Calculated properties

We ran r²SCAN on HSE06 geometries on As at the Si position complexed with the Si vacancy in 4H-carborundum (4H polytype, charge -2, spin 1/2, on the quasi-cubic site of Si and the quasi-cubic site of Si, about C1 symmetry, nucleus: C with 3 Si at 1.78 Å, 3.38 Å from the atom with the most spin) (remark: in a test radical the isotropic part was over 25% off the all-electron value) and found that its isotropic ¹³C hyperfine coupling a is 28.5 MHz and its axial ¹³C hyperfine coupling b (A∥ = a + 2b) is 11.5 MHz.